| Compound | Case | Functional | Remark | Solute segregation energy to the lowest-energy site from a substitutional site in bulk Au (negative if bound) [eV] |
|---|---|---|---|---|
| K segregated at the Σ5 (310)[001] symmetric tilt grain boundary in fcc Au | solute coverage of one atom per 0.54 nm² | r2SCAN meta-GGA | this method missed its lab check | -1.30 |